Simulation summary

Rb2NiH4 (I4/mmm) / PET-OMat-S (machine-learned potential) / polycrystalline shear modulus in the Voigt-Reuss-Hill approximation 6.64 GPa / Young's modulus E in the Hill approximation 17.15 GPa / elastic modulus C11 21.14 GPa / elastic modulus C12 10.59 GPa / elastic modulus C13 7.81 GPa / elastic modulus C33 29.49 GPa